Calculated properties

| Formula | System | Theory | Remark | Shortest O-Ti bond length between adsorbate and surface [Å] |
|---|---|---|---|---|
| EtCOOH adsorbed on TiN(111), with a full layer of O in the places of the next N | not dissociated, surface concentration 1.08E14 cm-2 | rev-vdW-DF2 | an idealized termination; at best metastable, as a reacted form is lower in r2SCAN+rVV10; a bond of the surface opens | 2.00 |